{"formula": "tetragonal Hg₂FeF₅", "sg": "I4̄", "xc": "r2SCAN", "energy of formation [eV per atom]": -1.8}
{"formula": "LiCr2F6", "sg": "P1", "xc": "r2SCAN", "energy of formation [eV per atom]": -3.0}